When Al3 In1 P3 Sb1 [Pmm2, No. 25] (under uniaxial strain of +2% in the [001] direction) is calculated with MACE-MPA-0 (machine-learned potential), the volume per atom is 24 A^3/atom.
We ran DFT-PBEsol on Nb2 Pb1 Sn3 [Fdd2, No. 43] and found that its volume per atom is 22 A^3/atom.
When Co8 Mn4 Ta3 V1 [Pm-3m, No. 221] ((111)-plane biaxial strain: +1%) is calculated with DFT-PBEsol, the volume per atom is 13 A^3/atom.
When Ba2 Fe1 N1 Zn1 [P4/mmm, No. 123] is calculated with hybrid DFT (HSE06) (remark: not the ground state; doubtful), the volume per atom is 24 A^3/atom.
We ran MACE-MPA-0 (machine-learned potential) on Au4 In3 Sb1 [P2/c, No. 13] and found that its volume per atom is 23 A^3/atom.
We ran DFT-PBEsol on Cr1 Pd9 Sc2 [P4/mmm, No. 123] and found that its volume per atom is 15 A^3/atom.
When Cu2 Na1 Se4 V1 [P-42m, No. 111] is calculated with hybrid DFT (HSE06), the volume per atom is 28 A^3/atom.
We ran DFT-PBEsol on Fe2 Ge8 Ni1 Pt1 [Immm, No. 71] and found that its volume per atom is 17 A^3/atom.